First-principles data

CoSi₂(110) [Fm3̄m]/BiVO₄(010) [Pbcn] / r2SCAN+rVV10 with HSE06 band edges (remark: this method failed a lab check: a barrier's change between two metals on one substrate) / n-SBH 0.51 eV
Ti₀.₉Ta₀.₁O₂.₀₅/1L-MoSe₂ / r2SCAN with hybrid band edges (remark: a learned potential made the glass; this method failed its lab check) / conduction band offset (Ti₀.₉Ta₀.₁O₂.₀₅ relative to MoSe₂) 0.116 eV
In(101)/β-NaFeO2-structured LiGaO₂(100) / r2SCAN+rVV10 with HSE06 band edges / n-SBH 1.59 eV
La₂Sn₅ on top of InGaP₂(001) / r2SCAN with HSE06 band edges (remark: this method failed its lab check) / n-SBH 0.18 eV / p-SBH 1.55 eV